Compound & Symmetry & Functional & Calculated E_g^dir [eV] & Shear modulus (VRH average) [GPa] & Polycrystalline Young's modulus (Hill) [GPa] & Elastic stiffness c11 [GPa] & Elastic stiffness c12 [GPa] & Elastic stiffness c13 [GPa] \\
\hline
WLi3O3F3 & R3 & HSE06 & 6.501 & 33.21 & 84.95 & 120.8 & 42.99 & 29.70 \\